Computed values

Within harmonic transition-state theory on RPBE//rev-vdW-DF2, scission of surface-bound Ru(C2H5)(CO)2 into surface-bound Ru(CO)2 and C2H5 on Ru(0001) (remark: a ligand is bound by another atom than usual) is found to have a log10 of the reverse rate coefficient in s⁻¹ per surface site at 300 °C, for unit coverages of the reacting species of 9.9.